Pd2AuTe6 [P-31m], -1.2% biaxial strain in the (0001) plane; DFT (PBEsol) (remark: doubtful); DOS near E_F (about ±0.2 eV) 0.506 states/eV per atom
TiGe3S4Se4 [P3m1], at 1 GPa; rev-vdW-DF2; DOS near E_F (about ±0.4 eV) 0.275 states/eV per atom